formula	symmetry	system	theory	remark	surface energy σ [J/m²]
rhodium nickel telluride (RhNi₂Te₆)	P3̄1m	(112̄0) surface plane, 13.4 Å thick layer	r2SCAN meta-GGA	-	0.59
strontium calcium telluride (Sr₄CaTe₅)	I4/mmm	(110) surface plane, 9.8 Å thick layer	MACE-MPA-0 (machine-learned potential)	-	0.30
Pb3SnSe4	I4/mmm	(100) surface, 12.1 Å film	r2SCAN meta-GGA	-	0.14
Y₂Rh₂Au intermetallic	P4/mbm	(100) surface plane, 7.1 Å thick layer	WC	doubtful: it includes the strain energy of another functional's geometry	1.61